Simulation summary

Task: estimate the PBEsol result for InBr (space group Cmcm) (remark: without LO-TO splitting).
Answer: top optical phonon 100 cm⁻¹

Task: estimate the HSE06 result for ScAgZnAl (space group No. 216) (remark: without LO-TO splitting).
Answer: top optical phonon 238 cm⁻¹